First-principles data

1. amorphous In-Ga-Zn oxide (In:Ga:Zn = 2:3:1), O atom (bonded to 1 In and 2 Ga; 3.59 Å from the defect) at an O vacancy (charge +2; the missing O was bonded to 2 In, 1 Ga and 1 Zn; nearest metals In at 2.3 Å, Zn at 2.3 Å, In at 2.9 Å, Ga at 2.9 Å and Ga at 3.4 Å): r2SCAN meta-GGA (remark: such values missed their lab check; a learned potential made the glass) quadrupole coupling C_Q of ¹⁷O 6.02 MHz, field-gradient asymmetry η 0.33
2. amorphous Ga-Zn mixed oxide with a molar Ga-to-Zn ratio of 1:2, O atom (bonded to 1 Ga and 3 Zn at 1.86 to 2.12 Å), no defects, quench #7: r2SCAN meta-GGA (remark: such values missed their lab check; a learned potential made the glass) quadrupole coupling C_Q of ¹⁷O -2.75 MHz, field-gradient asymmetry η 0.51
3. amorphous In-Ga-Zn oxide (In:Ga:Zn = 3:1:1), O atom (bonded to 2 In and 2 Ga; 3.60 Å from the defect) at an O vacancy with one H 2.2 Å away (charge -1; as H on metal; the missing O was bonded to 2 In and 1 Zn; the metals nearest to the vacant site are In at 1.6 Å, Zn at 1.7 Å, In at 2.4 Å, Ga at 3.3 Å and In at 3.5 Å): LAK on r2SCAN geometries (remark: such values missed their lab check; a learned potential made the glass; it may ionize in a larger cell; metals trap two of the electrons, and in HSE06 such forms are almost never as stable as charge +1; the sign means little, as η is near 1) quadrupole coupling C_Q of ¹⁷O 1.62 MHz
4. amorphous In-Ga mixed oxide with a molar In-to-Ga ratio of 1:5, O atom (bonded to 1 In and 2 Ga; 3.91 Å from the defect) at interstitial H (charge +1; as a hydroxyl; nearest metals Ga at 2.5 Å, Ga at 2.6 Å, In at 2.7 Å, Ga at 3.2 Å and Ga at 3.4 Å): HSE06 on r2SCAN geometries (remark: such values missed their lab check; a learned potential made the glass; includes a lasting rearrangement of the glass) quadrupole coupling C_Q of ¹⁷O 4.83 MHz
5. amorphous In-Ga-Zn oxide (In:Ga:Zn = 5:1:3), O atom (bonded to 3 In; 3.35 Å from the defect) at interstitial H (charge +1; as a hydroxyl; nearest metals Zn at 2.4 Å, Zn at 2.5 Å, Zn at 2.5 Å, In at 2.6 Å and In at 2.7 Å): HSE06 on r2SCAN geometries (remark: such values missed their lab check; a learned potential made the glass; the structure isn't a minimum in HSE06; includes a lasting rearrangement of the glass) quadrupole coupling C_Q of ¹⁷O 5.98 MHz
6. amorphous phase of In-Ga-Zn-O with 2:1:3 cation stoichiometry, O atom (bonded to 1 Ga and 2 Zn; to 2 In and 1 Zn without the defect; 2.71 Å from the defect) at interstitial H (charge -1; as a hydroxyl; nearest metals Zn at 2.3 Å, Zn at 2.4 Å, Zn at 2.5 Å, Zn at 2.6 Å and In at 2.8 Å): HSE06 on r2SCAN geometries (remark: such values missed their lab check; a learned potential made the glass; metals trap two of the electrons, and in HSE06 such forms are almost never as stable as charge +1; includes a lasting rearrangement of the glass) quadrupole coupling C_Q of ¹⁷O -3.22 MHz
7. amorphous In-Ga oxide (In:Ga = 1:2), O atom (bonded to 3 Ga; 2.44 Å from the defect) at an O vacancy with two H 3.5 and 4.1 Å away (charge 0; as two H on metals; the missing O was bonded to 1 In and 2 Ga; the metals nearest to the vacant site are Ga at 2.0 Å, In at 2.0 Å, Ga at 2.3 Å, In at 3.0 Å and In at 3.5 Å): HSE06 on r2SCAN geometries (remark: such values missed their lab check; a learned potential made the glass) quadrupole coupling C_Q of ¹⁷O 4.09 MHz
8. amorphous Ga-Zn mixed oxide with a molar Ga-to-Zn ratio of 5:1, O atom (bonded to 3 Ga at 1.83 to 1.89 Å) (the lower in coupling of 2 such), no defects, quench #8: r2SCAN meta-GGA (remark: such values missed their lab check; a learned potential made the glass) quadrupole coupling C_Q of ¹⁷O 6.11 MHz, field-gradient asymmetry η 0.39